Calculated properties

1. gas-phase electron-impact dissociative ionization e + HfF$_4$(AsH$_3$) → HfF$_4$⁺ + AsH$_3$ + 2e: PBE0-D3(BJ)//ωB97X-D3(BJ) (remark: not checked against measurements) thermochemical threshold E$_{th}$(0 K) 14.18 eV
2. gas-phase dissociative ionization e⁻ + TeH(OMe) → Te(OMe) + H⁺ + 2 e⁻: CCSD(T)//ωB97X-D3(BJ) (remark: not checked against measurements) thermochemical threshold E$_{th}$(0 K) 16.23 eV
3. electron-impact ion-pair formation from gas-phase AlH$_2$(NH$_3$) producing AlH$_2$⁻ and NH$_3$⁺: B2GP-PLYP-D3(BJ)//ωB97X-D3(BJ) (remark: not checked against measurements) thermochemical threshold E$_{th}$(0 K) 10.07 eV
4. the gas-phase ion-pair formation e⁻ + Ni(CO)2(thf) → Ni(CO)2⁻ + THF⁺ + e⁻, thf: tetrahydrofuran: ωB97M-V//ωB97X-D3(BJ) (remark: not checked against measurements; the double hybrid and the other functionals disagree) thermochemical threshold E$_{th}$(0 K) 9.48 eV
5. the gas-phase dissociative electron attachment e⁻ + SeOBr2 → SeBr2 + O⁻: r²SCAN-D4//ωB97X-D3(BJ) (remark: not checked against measurements) thermochemical threshold E$_{th}$(0 K) 2.37 eV
6. gas-phase dissociative electron attachment e⁻ + HfCl2(OtBu) → HfCl(OtBu)⁻ + Cl: ωB97M-V//ωB97X-D3(BJ) (remark: not checked against measurements) thermochemical threshold E$_{th}$(0 K) 4.36 eV
7. gas-phase dissociative ionization e⁻ + BMe2Cl → BMe2 + Cl⁺ + 2 e⁻: CCSD(T)//ωB97X-D3(BJ) (remark: not checked against measurements) thermochemical threshold E$_{th}$(0 K) 18.23 eV
8. the gas-phase dissociative ionization e⁻ + Hf(NH3) → Hf⁺ + NH3 + 2 e⁻: ωB97M-V//ωB97X-D3(BJ) (remark: not checked against measurements; spin-contaminated; an atom's spin-orbit lowering may be too small) thermochemical threshold E$_{th}$(0 K) 6.97 eV